First-principles data

| formula | symmetry | method | remark | mean atomic volume [Å3/atom] |
|---|---|---|---|---|
| Ba₂ZrTiO₆ | P4mm | rigid-ion Morse (force field) | doubtful | 13.8 |